Calculated properties

Within HSE06, WSnCu$_{6}$Se$_{4}$S$_{4}$ [Imm2, No. 44] (+2.4% isotropic strain within the (010) plane) is found to have a longest distance from W to its first shell of neighbours of 2.876 Å and a strain normal to the (010) plane of -1.939 %.

Al$_{3}$PtWTi [Amm2, No. 38] (uniaxially strained by -1% along [010]) was studied in r²SCAN, where its longest distance from W to its first shell of neighbours equals 3.015 Å and its mean transverse strain equals 0.392 %.

Within HSE06, AlWO$_{4}$ [C2/m, No. 12] (+0.5% isotropic strain within the (010) plane) is found to have a longest distance from W to its first shell of neighbours of 2.020 Å and a strain normal to the (010) plane of -0.288 %.

Within r²SCAN, WPdPt [Cmcm] is found to have a longest distance from W to its first shell of neighbours of 2.797 Å.

W$_{2}$Mo$_{2}$Se$_{7}$S [Cm, No. 8] (uniaxially strained by -1% along [001]) was studied in r²SCAN+D3(BJ), where its longest distance from W to its first shell of neighbours equals 2.526 Å and its mean transverse strain equals 0.194 %.

Within r²SCAN, WMgS$_{4}$ [P2/c, No. 13] (-1.5% isotropic strain within the (100) plane) is found to have a longest distance from W to its first shell of neighbours of 2.557 Å and a strain normal to the (100) plane of 1.626 %.